When As on O's site in MgAl2O4 spinel in Fd-3m is calculated with HSE06 (remark: a further charge may be stable; not checked against measurements), the highest stable charge is 3 e and the lowest stable charge is -1 e.
When an arsenic substitutional on aluminum (AsAl) in α-AlF3 is calculated with r2SCAN with HSE06 band edges (remark: a further charge may be stable), the highest stable charge is 2 e and the lowest stable charge is -3 e.
We ran dielectric-dependent range-separated hybrid r2SCAN on free-standing 2H-MoS2 monolayer with Zn at the Mo site and found that its highest stable charge is 1 e and its lowest stable charge is -2 e.
When an arsenic substitutional on tellurium (AsTe) in rhombohedral GeTe is calculated with r2SCAN+rVV10 with HSE06 band edges (remark: this method missed its lab check), the highest stable charge is 0.00 e and the lowest stable charge is -1 e.
When an arsenic substitutional on tellurium (AsTe) in tellurantimony (Sb2Te3) (on the 6c site with 3 Sb neighbours at a mean 3.00 Å) is calculated with r2SCAN+rVV10 with HSE06 band edges (remark: this method missed its lab check), the highest stable charge is 0.00 e and the lowest stable charge is -1 e.
We ran HSE06 on interstitial Ar in hexagonal La2O3 in P-3m1 (remark: the carriers may be the host's own; a lower state may be missing; the guest may have taken a host atom's site; a further charge may be stable; this method missed its lab check) and found that its highest stable charge is 2 e.
When interstitial tantalum (Ta_i) in argutite (GeO2) is calculated with r2SCAN with HSE06 band edges (remark: a lower state may be missing; a further charge may be stable), the highest stable charge is 5 e and the lowest stable charge is 1 e.
We ran r2SCAN with HSE06 band edges on Ru on Si's site in 4H-SiC in P63mc (on the 2b site with 4 C neighbours at a mean 1.89 Å) (remark: a charge may not be stable) and found that its highest stable charge is 2 e.